Simulation summary

scheelite-type sodium perrhenate (001) surface, slab thickness = 5.8 Å; DFT-PBEsol; surface energy γ 0.18 J/m2